First-principles data

1. NaYMgSb2 (space group P3m1, No. 156): r²SCAN+rVV10 lowest optical phonon frequency at Γ 86 cm-1, max. Gamma-point phonon frequency (incl. LO/TO splitting) 235 cm-1, average polar-mode frequency ⟨ω⟩ 130 cm-1
2. Zr6RuBi2 (space group P-62m, No. 189): r²SCAN atomic volume 22.6 Å³ per atom